* reaction SiH3Cl* → SiH3* + Cl* on Si-terminated CoSi2(111) precovered with 2.7 Me-amd per nm², 1.49 nm² cell, Me-amd: N,N'-dimethylacetamidinate: RPBE//rev-vdW-DF2 (remark: the layer has a lower arrangement that the search missed; the saddle is mainly another motion than the bond's breaking; the reactant is unbound in this method, so this means little) reaction barrier measured from the adsorbed reactant 1.27 eV
* Si2Cl6* → 2 SiCl3* reaction on the silicon-terminated (111) surface of the C54 polymorph of TiSi2 carrying 3.7 N(CH3)2 nm⁻², cell cross-section 1.36 nm^2: harmonic transition-state theory on RPBE//rev-vdW-DF2 (remark: only an estimate, as no saddle converged; may be too fast, as any rise to the separated fragments isn't counted) log10 of the probability of reaction per impinging gas molecule at 300 °C, provided the layer does not block it -25.8
* gas-phase dissociation Co(NH2)(iPr-amd) → Co(NH2) + iPr-amd, iPr-amd: N,N'-diisopropylacetamidinato: PBE0-D3(BJ)//ωB97X-D3(BJ) (remark: not checked against measurements) bond cleavage energy at 0 K 3.94 eV
* monoclinic HfO2 (P21/c, #14), Si_Hf-Si_Hf pair, charge +1, spin 1/2, about C1 symmetry, nucleus: Hf with 7 O at 2.01 to 2.27 Å, 2.27 Å from the atom with the most spin: DD-PBE0 on HSE06 geometries spin density integrated over the atom's Voronoi cell -0.013 electrons
* Ge dangling bond back-bonded to three Ge atoms near the HfO2/Ge(001) interface, 0.7 Å into the Ge from interface 2, the lower (001) face of Ge against HfO2, total charge 0, reaction: Ge• + H2 → Ge-H + H: RPBE (remark: one path at one site in one model; an end point may not be fully relaxed; not checked against measurements) ΔE_rxn (separated reactants → separated products) 1.73 eV
* the reaction Mo((CH3)3CN)2(N(CH3)2)2* → Mo((CH3)3CN)2(CH3NCH2)(N(CH3)2)* + H* on Mo(110) precovered with 4.6 CN per nm², 1.75 nm² cell: optB88-vdW//rev-vdW-DF2 (remark: the same calculation in rev-vdW-DF2 missed its lab check on clean surfaces' barriers; the surface itself rearranges; the layer rearranges into a higher form than its reference, and a lower one may exist; the clean surface's cell may differ in width) coverage-induced shift of the transition-state energy from its clean-surface value, both relative to the gas phase 2.40 eV
* a-InGaZnO4 (cooling rate 270 K/ps), metal with a share of the trapped electrons at interstitial H (charge -1; with two electrons trapped on metals): HSE06 ΔSCF on r2SCAN geometries (remark: not checked against measurements; a learned potential made the glass; without the cell's charged background, about 0.2 eV higher per unit of positive charge; some sites may ionize in a larger cell; some sites aren't minima in HSE06; some sites include a lasting rearrangement of the glass; most sites are probably less stable than at charge +1) mean In 3d core-level binding-energy shift over 38 In sites (relative to the In mean in the defect-free film) -0.50 eV, ΔEB(In 3d) relative to the In average in the defect-free film (minimum of 38 In sites) -1.08 eV, ΔBE(In 3d) relative to the In mean in the defect-free film (max of 38 In sites) 0.06 eV, average In 3d binding energy shift of the 18 In atoms coordinated by 4 O, with respect to the In average in the defect-free film -0.54 eV
* 4H-SiC (P63mc, #186), point defect Ni_i, 4H, neutral charge state: HSE06 (partly with r2SCAN force constants) + T-matrix (remark: not checked against measurements; from a small supercell, whose images affect the defect strongly) lowest resonance frequency in phonon scattering from the phase shifts, including broad resonances 4.9 THz